Simulation summary

rhombohedral NiCu3 intermetallic (R-3m, no. 166), (11-20) surface, d_slab = 5.0 Å
functional: DFT (r2SCAN)
remark: doubtful
surface energy per unit area: 2.0 J/m^2

monoclinic C1 Ge4 Si5 (Cm, no. 8), (010) surface, d_slab = 7.5 Å
functional: DFT (PBEsol)
surface energy per unit area: 1.1 J/m^2

monoclinic Sc2Ta3C4 (scandium tantalum carbide) (C2/m, no. 12), (001) surface, d_slab = 20.6 Å
functional: DFT (PBEsol)
surface energy per unit area: 1.8 J/m^2

orthorhombic KNaPdS2 (potassium sodium palladium sulfide) (Cmc21, no. 36), (010) surface, d_slab = 11.0 Å
functional: DFT (PBEsol)
surface energy per unit area: 0.5 J/m^2

tetragonal MoPt2Ag intermetallic (P4/mmm, no. 123), (110) surface, d_slab = 7.9 Å
functional: DFT (PBEsol)
surface energy per unit area: 2.4 J/m^2

hexagonal ScCuIn intermetallic (P-62m, no. 189), (10-10) surface, d_slab = 12.7 Å
functional: vdW-DF2
remark: doubtful: it includes the strain energy of another functional's geometry
surface energy per unit area: 1.0 J/m^2

orthorhombic MgTi4N5 (magnesium titanium nitride) (Immm, no. 71), (001) surface, d_slab = 7.5 Å
functional: SevenNet-l3i5 (machine-learned potential)
surface energy per unit area: 2.5 J/m^2

rhombohedral AlSnS2 (aluminum tin sulfide) (R-3m, no. 166), (11-20) surface, d_slab = 5.2 Å
functional: DFT (r2SCAN)
surface energy per unit area: 0.6 J/m^2

tetragonal LaYAu4 intermetallic (P4/mmm, no. 123), (101) surface, d_slab = 10.4 Å
functional: hybrid DFT (HSE06)
remark: doubtful: it includes the strain energy of another functional's geometry
surface energy per unit area: 1.2 J/m^2

monoclinic aluminium niobate (C2/c, no. 15), (010) surface, d_slab = 5.0 Å
functional: SOGGA
remark: doubtful: it includes the strain energy of another functional's geometry
surface energy per unit area: 1.7 J/m^2

orthorhombic ScInN2 (scandium indium nitride) (Pmc21, no. 26), (010) surface, d_slab = 18.3 Å
functional: LAK
remark: doubtful: it includes the strain energy of another functional's geometry
surface energy per unit area: 1.5 J/m^2

CaBe2Ge2-type SrPd2Sb2, (100) surface, d_slab = 11.6 Å
functional: hybrid DFT (HSE06)
remark: doubtful: it includes the strain energy of another functional's geometry
surface energy per unit area: 0.7 J/m^2

monoclinic Cs3Rb2I5 (cesium rubidium iodide) (C2/m, no. 12), (100) surface, d_slab = 7.6 Å
functional: DFT (PBEsol)
surface energy per unit area: 0.2 J/m^2

TiIrAu (C2/m), (100) surface, 13.1 Å film
functional: DFT (r2SCAN)
surface energy per unit area: 2.0 J/m^2

orthorhombic UTcC2 (uranium technetium carbide) (Pnma, no. 62), (001) surface, d_slab = 5.5 Å
functional: DFT (PBEsol)
surface energy per unit area: 3.0 J/m^2

TlNiGaF6 (P312), (11-20) surface, 5.2 Å film
functional: hybrid DFT (HSE06)
surface energy per unit area: 0.4 J/m^2

rhombohedral As2 Ga2 In3 Sb3 (R3m, no. 160), (11-20) surface, d_slab = 6.6 Å
functional: DFT (r2SCAN)
surface energy per unit area: 0.5 J/m^2

orthorhombic germania (Pna21, no. 33), (010) surface, d_slab = 14.3 Å
functional: r2SCAN+rVV10
surface energy per unit area: 1.7 J/m^2

monoclinic YAu3Ga2 intermetallic (C2/m, no. 12), (100) surface, d_slab = 15.2 Å
functional: DFT (r2SCAN)
surface energy per unit area: 1.1 J/m^2

tetragonal LaIr4B4 (lanthanum iridium boride) (P42/n, no. 86), (001) surface, d_slab = 4.0 Å
functional: DFT (PBEsol)
surface energy per unit area: 2.2 J/m^2

monoclinic W3Al8 intermetallic (C2/m, no. 12), (100) surface, d_slab = 4.5 Å
functional: DFT (LDA)
surface energy per unit area: 2.3 J/m^2

Ti4IrRh (P4/mmm), (110) surface, 8.6 Å film
functional: DFT (PBEsol)
surface energy per unit area: 2.4 J/m^2

CaAuAs (P-6m2), (11-20) surface, 19.5 Å film
functional: rev-vdW-DF2
remark: doubtful: it includes the strain energy of another functional's geometry
surface energy per unit area: 0.9 J/m^2

orthorhombic Ti3W4 intermetallic (Fmm2, no. 42), (010) surface, d_slab = 11.3 Å
functional: PET-OMat-S (machine-learned potential)
surface energy per unit area: 2.4 J/m^2